Calculations on monoclinic Al6 Ba16 Cu1 S40 Sb8 Ta1 (No. 8) with HSEsol yield an E_f of -1.53 eV/atom.
Calculations on monoclinic Bi1 Ge1 Te3 (No. 12) with r²SCAN+rVV10 yield a modulus of elasticity in shear of 12 GPa and a Young's modulus of 30 GPa.
Calculations on cubic Cs2 Ge2 O3 (No. 199) with r²SCAN+rVV10 yield a theoretical density of 4.91 g/cm3, a formation energy ΔE_cp relative to the most competing phases of 56 meV per atom and a crystal binding energy relative to isolated atoms of 4.22 eV/atom.
Calculations on CsY5Ni4Bi4Te2 (P-3m1) with r²SCAN+rVV10 yield a calculated band gap of 0.00 eV.
Calculations on trigonal Ge2 Hf1 O18 Si1 Sr6 Zr2 (10-11) (No. 147) with r2SCAN yield an E_surf of 1.28 J/m^2.
Calculations on hexagonal Nb2 S3 (No. 182) with r2SCAN yield a modulus of elasticity in shear of 73 GPa and a Young's modulus of 177 GPa.
Calculations on orthorhombic B2 Bi1 Ta2 (No. 59) with r2SCAN yield a theoretical density of 12.69 g/cm3, a formation energy ΔE_cp relative to the most competing phases of 220 meV per atom, a crystal binding energy relative to isolated atoms of 6.60 eV/atom and a D(E_F) of 0.36 per eV per atom.
Calculations on orthorhombic As3 Be4 Ga3 Ge2 Te4 (No. 17) with r²SCAN+rVV10 yield an E_f of -0.35 eV/atom.